Computed values

When Hf substituting for La in orthorhombic LaPd₄Al in Cmmm (1 of 6 replaced) is calculated with r2SCAN, the unit cell dimension a is 5.580 Å, the unit cell dimension b is 8.655 Å, the cell parameter along the c axis is 4.440 Å, the ⟨d_NN⟩ (dopant site, 18-fold coordination) is 3.262 Å and the lattice volume change on a per-atom basis is -1.639 %.

When monoclinic Ge₅Se₆ in C2/m is calculated with PBEsol, the unit cell dimension a is 6.607 Å, the unit cell dimension b is 11.52 Å, the cell parameter along the c axis is 6.685 Å and the β (conventional cell) is 109.5 degrees.

We ran PBEsol on Co substituting for Pd in cubic VPdNi₄ in F4̄3m (1 of 4 replaced) and found that its unit cell dimension a is 6.484 Å, its ⟨d_NN⟩ (dopant site, 16-fold coordination) is 2.687 Å and its lattice volume change on a per-atom basis is -0.992 %.

When Cd substituting for Ga (site 6 of 6) in Ga3PAsSb in Pm (1 in 12) is calculated with r2SCAN, the unit cell dimension a is 5.819 Å, the unit cell dimension b is 4.027 Å, the cell parameter along the c axis is 12.32 Å, the ⟨d_NN⟩ (dopant site, 4-fold coordination) is 2.604 Å and the lattice volume change on a per-atom basis is 1.417 %.

We ran r2SCAN on tetragonal TaMoO₄ in I4₁md and found that its unit cell dimension a is 6.881 Å, its cell parameter along the c axis is 5.780 Å, its mass density is 8.274 g cm⁻³, its average nearest-neighbour interatomic distance is 1.984 Å and its minimum interatomic distance is 1.936 Å.

When monoclinic InAl₃AsSb₃ in Pm is calculated with HSE06, the unit cell dimension a is 7.519 Å, the unit cell dimension b is 4.335 Å, the cell parameter along the c axis is 7.546 Å, the mass density is 4.553 g cm⁻³, the average nearest-neighbour interatomic distance is 2.598 Å and the average distance between As and its 4 nearest neighbours is 2.575 Å.

We ran r2SCAN on Si substituting for Al (site 5 of 7) in Al7As6Sb in Cm (1 in 21) and found that its unit cell dimension a is 13.42 Å, its unit cell dimension b is 4.072 Å, its cell parameter along the c axis is 12.14 Å, its ⟨d_NN⟩ (dopant site, 4-fold coordination) is 2.403 Å and its lattice volume change on a per-atom basis is -0.648 %.

We ran r2SCAN on Cd3Zn5Te8 in Pmm2 and found that its unit cell dimension a is 4.427 Å, its unit cell dimension b is 8.869 Å and its cell parameter along the c axis is 12.62 Å.

When S substituting for N (next to 6 Nb) in hexagonal HfTa₂Nb₃N₆ in P6̄m2 (1 of 24 replaced) is calculated with r2SCAN, the unit cell dimension a is 3.002 Å, the cell parameter along the c axis is 16.89 Å, the ⟨d_NN⟩ (dopant site, 6-fold coordination) is 2.347 Å and the lattice volume change on a per-atom basis is 1.948 %.

We ran r2SCAN on I substituting for Se in NaAlSe2 in C2/c (1 in 16) and found that its unit cell dimension a is 8.669 Å, its unit cell dimension b is 9.253 Å, its cell parameter along the c axis is 6.350 Å, its ⟨d_NN⟩ (dopant site, 2-fold coordination) is 2.875 Å and its lattice volume change on a per-atom basis is 2.975 %.

When Pd substituting for Al in cubic aluminum nitride in F4̄3m (1 of 27 replaced) is calculated with r2SCAN, the unit cell dimension a is 4.387 Å, the ⟨d_NN⟩ (dopant site, 4-fold coordination) is 2.085 Å and the lattice volume change on a per-atom basis is 1.205 %.

We ran r²SCAN+D3(BJ) on trigonal SnPt₂Se₆ in P3̄1m and found that its unit cell dimension a is 6.467 Å, its cell parameter along the c axis is 5.948 Å, its mass density is 7.576 g cm⁻³, its average nearest-neighbour interatomic distance is 2.535 Å and its average distance between Pt and its 6 nearest neighbours is 2.516 Å.